DFT results

ordered Mg0.5Cd0.5SnO3 in Cm was studied in DFT (PBE), where its ρ_calc equals 5.713 g/cm^3, its average nearest-neighbour interatomic distance equals 2.054 angstrom, its length of lattice vector a equals 11.82 angstrom, its cell parameter along the b axis equals 3.271 angstrom, its unit cell dimension c equals 7.412 angstrom and its interaxial angle β in the conventional cell equals 107.5 °.
A W substitutional on Mo in ordered Hf0.5Zr0.5Mo2 in F-43m (with 25% tungsten) was studied in DFT (PBEsol), where its length of lattice vector a equals 7.526 angstrom, its average distance from the dopant site to its 6 nearest neighbors equals 2.668 angstrom and its ΔV/V (per-atom volumes) equals 0.485 %.
Al2NiLi in Fm-3m was studied in PET-OMat-S (machine-learned potential), where its mean atomic volume equals 13 A^3/atom.
The (001) surface of Mo in Im-3m (4.7 Å film) was studied in DFT-LDA, where its density of states N(E) averaged over approximately E_F ± 0.2 eV equals 2.174 states/eV per atom.